First-principles data

α-cristobalite SiO2(101) surface with 4.9 NH2/nm², reaction N-H* + ZrCp(NMe2)3 → N-Zr(C5H5)(NMe2)2* + HNMe2 (first ligand exchange), 1.63 nm² cell by RPBE//r2SCAN+rVV10 (remark: not checked against measurements; the surface is metastable, as it has a lower form) -> adsorption energy before reaction (negative if bound) 0.57 eV, reaction energy (from the separated reactants to the separated products) 0.19 eV, reaction energy (from the separated reactants to the separated products, at the best site found) 0.29 eV, reaction energy (from the separated reactants to the adsorbed products, before desorption) 1.14 eV, desorption energy of the gaseous product -0.95 eV
tetragonal germanium oxide, As on the Ge site, net spin 1 μB at charge 0 and 0 μB at charge -1 by r2SCAN + one-dimensional multiphonon theory with HSE06 coupling (remark: one charge is never the lowest (negative U); one charge would lose its carrier to a band; such values missed their lab check badly, and real capture can be far faster) -> direct multiphonon capture cross-section at 300 K (electron capture at charge 0) 1.9e-17 cm²
decomposition of CH3F* into CH3* and F* over Ni/Si-terminated NiSi(010) (lattice constants ordered b < a < c) by harmonic transition-state theory on rev-vdW-DF2 (remark: this method missed its lab check on barriers; a structure isn't fully relaxed) -> log10 of the forward rate constant in s⁻¹ (200 °C) 7.5, log10 of the forward rate constant in s⁻¹ (300 °C) 8.4, log10 of the forward rate constant in s⁻¹ (400 °C) 9.0, log10 of the backward rate constant in s⁻¹ (300 °C, per site at unit coverages) -13.8, log10 of the reaction probability per collision from the gas (300 °C) -4.2
vtms adsorbed on Al/Cu-terminated η2-CuAl(001) (axes b < c < a), vtms: vinyltrimethylsilane, SiC5H12 by r2SCAN+rVV10//rev-vdW-DF2 (remark: the same calculation in rev-vdW-DF2 missed its lab check) -> adsorption energy (negative if bound) -1.67 eV, formation energy (against CH4(g), SiH4(g) and H2(g)) 1.80 eV
SiHCl3 adsorbed on the Ru/Si-terminated (110) facet of RuSi with CsCl-type structure at an Si precoverage of 14.4 per nm², 0.97 nm² cell by rev-vdW-DF2 (remark: this method missed its lab check on clean surfaces) -> adsorption energy (negative if bound) -0.41 eV
c-silicon, C substitutional adjacent to a Sb substitutional, net spin 0 μB at charge +1 and 1 μB at charge 0 by HISS (remark: the pair isn't bound at some charges; such values missed their lab check) -> vertical photoionization energy (electron release from charge 0) 0.92 eV, vertical emission energy if radiative (hole capture at charge 0) 0.51 eV
individual Br atom on a defect-free, free-standing trigonal prismatic (1H) MoS2 monolayer by transition-state theory on RPBE-D3(0) on r2SCAN+rVV10 geometries (remark: not checked against measurements; bonds of the sheet break open; new bonds form within the sheet; the top may be in a higher spin state; the atom probably desorbs more easily than it passes; rough, by a factor of ten or more; no tunnelling) -> log10 of the rate of crossing the barrier through the sheet in s⁻¹ (from where it lands, 25 °C) -139.0, log10 of the rate of crossing the barrier through the sheet in s⁻¹ (from where it lands, 400 °C) -55.3
adsorbate-free 4H-SiC(11-20) surface, Si atom (in Cl3Si; bonded to 3 Cl, and to C of the surface) of reacted SiCl4 (split into Cl3Si (on C and Si) and Cl (on Si)), coverage 0.93 per nm² by r2SCAN on r2SCAN+rVV10 geometries (remark: other products may be lower; less sure, as electrons probably drifted into a level that the hole pulls down) -> Bader charge of Si (with the core hole, counting its charge) 2.01 e, adsorbate's gain of Bader electrons with the core hole (which overstates the charge transfer) 0.83